Simulation summary

non-crystalline AlOF, ligand transfer F* + GeCl4 → Cl* + GeFCl3, which hands Cl to a top Al atom (originally bonded to 4 F and 2 O), 1.39 nm² slab cell by r2SCAN+rVV10 (remark: one site of one small amorphous model; the starting site has a lower form) -> atomic charge of the reacting Al atom at the transition state from Bader analysis 2.62 e, atomic charge of the reacting F atom at the transition state from Bader analysis -0.82 e, atomic charge of the reacting Ge atom at the transition state from Bader analysis 2.06 e, atomic charge of the reacting Cl atom at the transition state from Bader analysis -0.69 e
fluorinated α-Al2O3(0001), with 10.2 F per nm², ligand transfer F* + Sn(acac)2 → acac* + SnF(acac), which hands acac to a top Al atom (originally bonded to 2 O and 2 F), 1.37 nm² cell by r2SCAN+rVV10 (remark: the saddle covers only part of the step; the saddle may be that of another motion; the starting site has a lower form) -> atomic charge of the reacting Al atom at the transition state from Bader analysis 2.60 e, atomic charge of the reacting F atom at the transition state from Bader analysis -0.88 e, atomic charge of the reacting Sn atom at the transition state from Bader analysis 1.47 e
AlN(0001) under H coverage, reaction B(C2H5)3(g) + H* → B(C2H5)2* + C2H6(g) (exchange with a surface group; the molecule's C atom bonds to the surface group's H atom, and the rest of the molecule stays on the surface) at a surface Al atom, H on three of every four top atoms, 1.00 nm² cell by r2SCAN+rVV10 (remark: charges from the smooth valence density) -> AIM charge of the reacting Al atom in the transition structure 2.26 e, AIM charge of the reacting H atom in the transition structure -0.28 e, AIM charge of the reacting B atom in the transition structure 0.98 e, AIM charge of the reacting C atom in the transition structure -0.16 e
OH-terminated α-cristobalite SiO₂(101) with 4.9 OH nm⁻² as single silanols, reaction O-AlEt2* + H2O2 → O-AlEt(OOH)* + C2H6 (co-reactant's ligand exchange; following O-H* + AlEt3 → O-AlEt2* + C2H6; the grafted Al is bonded to one O and one OH of the surface), A_cell = 1.63 nm² by r2SCAN+rVV10 (remark: charges from the smooth valence density) -> AIM charge of the reacting Al atom in the transition structure 2.38 e, AIM charge of the reacting C atom in the transition structure -0.61 e